Simulation summary

The (100) surface of CaMg8Ni4 (space group I4/mmm) (no spin) was studied in DFT (r2SCAN), where its surface energy equals 0.71 J m⁻².
Within HSE06+D3, CuHgSe2 (space group I-42d, tetragonal) is found to have a net magnetization of 0.00 μ_B/atom.
Within DFT (r2SCAN), a (1 1 0)-oriented Fe8Zn surface (space group I4/mmm, tetragonal) is found to have a surface energy of 2.23 J m⁻².
SrPd2In (space group P63/mmc) was studied in r2SCAN+rVV10, where its cell volume per atom equals 23.2 Å³/atom.